Calculated properties

crystal & space group & case & theory & remark & result \\
\hline
Cu$_4$Al$_2$InGaO$_8$ & C2/m & - & SOGGA & - & direction-averaged hole mass m$_h$ (harmonic mean) 1.069 m_0 \\
Mg$_2$Al$_3$GaS$_4$Se$_4$ & P1 & - & DFT (r2SCAN) & doubtful & direction-averaged hole mass m$_h$ (harmonic mean) 1.414 m_0 \\
MgAl$_2$Te$_4$ & Ama2 & - & hybrid DFT (HSE06) & - & direction-averaged hole mass m$_h$ (harmonic mean) 0.608 m_0 \\
TaRuFeAl & F-43m & - & r2SCAN+rVV10 & - & direction-averaged hole mass m$_h$ (harmonic mean) 0.397 m_0 \\
Ba2HgO2Br2 & C2/m & - & DFT (PBEsol) & doubtful & direction-averaged hole mass m$_h$ (harmonic mean) 2.728 m_0 \\
epsilon-indium monoselenide & - & sheet, 2 layers & rev-vdW-DF2 & - & direction-averaged hole mass m$_h$ (harmonic mean) 1.847 m_0 \\
Ca$_4$CuAg$_3$Te$_4$F$_4$ & I$\bar{4}$2m & - & DFT (PBEsol) & doubtful & direction-averaged hole mass m$_h$ (harmonic mean) 0.436 m_0 \\
Bi$_3$Sb$_3$S$_4$Te$_5$ & P1 & - & DFT (LDA) & - & direction-averaged hole mass m$_h$ (harmonic mean) 0.282 m_0 \\
SrS2O & Aea2 & - & hybrid DFT (HSE06) & - & direction-averaged hole mass m$_h$ (harmonic mean) 1.002 m_0 \\
Zn2SeTe & Cm & - & DFT (r2SCAN) & - & direction-averaged hole mass m$_h$ (harmonic mean) 0.257 m_0 \\
Mg2TaN3 & C2/m & - & DFT (PBEsol) & - & direction-averaged hole mass m$_h$ (harmonic mean) 0.503 m_0; isotropic shear modulus μ (Hill approximation) 142.8 GPa; E$_{VRH}$ 343.9 GPa; VRH Poisson's ratio 0.204; polycrystalline longitudinal sound velocity 7.270 km/s \\
BaSrSbCl & R3m & - & HISS & - & direction-averaged hole mass m$_h$ (harmonic mean) 0.642 m_0; isotropic shear modulus μ (Hill approximation) 6.40 GPa; E$_{VRH}$ 17.53 GPa; VRH Poisson's ratio 0.369; polycrystalline longitudinal sound velocity 2.709 km/s; polycrystalline transverse sound velocity 1.233 km/s \\
InGa$_3$S$_4$ & Cm & - & rev-vdW-DF2 & - & direction-averaged hole mass m$_h$ (harmonic mean) 0.334 m_0; GaS–InS mixing energy (P63/mmc endmembers as reference) 18.74 meV atom⁻¹ \\
Ca2Sb2O2Se3 & C2/m & - & DFT (r2SCAN) & - & direction-averaged hole mass m$_h$ (harmonic mean) 0.255 m_0; median of the energy distribution of optical transitions 2.812 eV \\
InGa5Se5S & Cm & - & rev-vdW-DF2 & - & direction-averaged hole mass m$_h$ (harmonic mean) 0.190 m_0 \\
ScSbSe$_3$ & R3m & - & r2SCAN+D3(BJ) & - & direction-averaged hole mass m$_h$ (harmonic mean) 0.695 m_0 \\
Zr$_2$Ni$_2$GaSb & I$\bar{4}$2d & - & DFT (PBEsol) & doubtful & direction-averaged hole mass m$_h$ (harmonic mean) 0.712 m_0 \\
HfZr$_2$TiS$_8$ & Pm & - & rVV10 & - & direction-averaged hole mass m$_h$ (harmonic mean) 0.660 m_0 \\
ScAgZrS4 & Imma & - & DFT (r2SCAN) & - & direction-averaged hole mass m$_h$ (harmonic mean) 0.412 m_0 \\
PtS$_2$ (platinum disulfide) & R$\bar{3}$m & - & SCAN & - & direction-averaged hole mass m$_h$ (harmonic mean) 1.029 m_0 \\
PbInGaO4 & Imma & - & DFT (r2SCAN) & - & direction-averaged hole mass m$_h$ (harmonic mean) 0.880 m_0 \\
SbTeCl & P3m1 & sheet, 2 layers & rVV10 & - & direction-averaged hole mass m$_h$ (harmonic mean) 1.160 m_0 \\
TaGaOCl4 & C2 & sheet, 2 layers & DFT (PBEsol) & - & direction-averaged hole mass m$_h$ (harmonic mean) 0.632 m_0 \\
Al4 Ga1 In1 N12 Sc6 & Cm & - & DFT (r2SCAN) & - & direction-averaged hole mass m$_h$ (harmonic mean) 0.979 m_0; Sc$_3$GaAl$_2$N$_6$–Sc$_3$InAl$_2$N$_6$ mixing energy (P3m1 endmembers as reference) -3.302 meV atom⁻¹ \\
Sr$_2$PbB$_3$P$_3$O$_{15}$ & C2 & - & DFT (PBEsol) & doubtful & direction-averaged hole mass m$_h$ (harmonic mean) 1.631 m_0 \\
MgNbRuAl & F-43m & - & r2SCAN+rVV10 & doubtful & direction-averaged hole mass m$_h$ (harmonic mean) 0.583 m_0 \\
Cs$_2$MgBr$_4$ & I4/mmm & - & DFT (PBEsol) & doubtful & direction-averaged hole mass m$_h$ (harmonic mean) 1.502 m_0 \\
WMoS$_2$Se$_2$ & Pmc2$_1$ & sheet, 1 layer & DFT (LDA) & - & direction-averaged hole mass m$_h$ (harmonic mean) 0.507 m_0 \\
WMoTe4 & Cmm2 & sheet, 1 layer & MS1 & - & direction-averaged hole mass m$_h$ (harmonic mean) 0.478 m_0 \\
Sr2Bi2O2S3 & C2/m & - & DFT (r2SCAN) & - & direction-averaged hole mass m$_h$ (harmonic mean) 0.552 m_0 \\
ZrO2I2 & P-1 & - & DFT (LDA) & - & direction-averaged hole mass m$_h$ (harmonic mean) 0.907 m_0 \\
Rb$_4$KI$_5$ & I4/mmm & - & N12 & - & direction-averaged hole mass m$_h$ (harmonic mean) 1.319 m_0 \\